| crystal | space group | case | functional | remark | result |
|---|---|---|---|---|---|
| Mg$_{2}$ZrGeO$_{6}$ | No. 146 | - | PBE | without LO-TO splitting | highest Γ-point phonon frequency 657 cm⁻¹ |
| trigonal In4TeSeS2 | P3m1 | - | MACE-MPA-0+D3(BJ) (machine-learned potential) | - | mean atomic volume 29.8 Å³/atom |
| PdCo$_{2}$RuGe$_{2}$ | No. 187 | at 10 GPa | PET-OMat-S (machine-learned potential) | - | mean atomic volume 12.7 Å³/atom |
| TiWO$_{4}$ | No. 65 | +2.4% biaxial strain in the (001) plane, other dimensions held | PBE | - | avg. NN distance r$_{NN}$ 2.019 Å; shortest W–neighbor distance in the first coordination shell 2.005 Å; distance from tungsten to the furthest atom in its first coordination sphere 2.041 Å |
| Li6CoMnN4 | I222 | - | WC | doubtful | calculated band gap 0.00 eV |
| SiCO$_{4}$ | No. 3 | -3.6% biaxial strain in the (010) plane, other dimensions held | HSE06@PBE | - | calculated band gap 9.10 eV |
| dihafnium nitride | No. 136 | +1.5% biaxial strain in the (001) plane | PBEsol | - | mean atomic volume 15.3 Å³/atom |
| As$_{2}$Sn$_{2}$O$_{7}$ | No. 227 | - | MACE-MPA-0 (machine-learned potential) | - | ΔH$_{f}$ -1.26 eV per atom |